First-principles data

Calculations on Y4As3Se (space group I4/mmm) with r²SCAN+rVV10 yield a net spin moment of 0.00 Bohr magnetons per atom.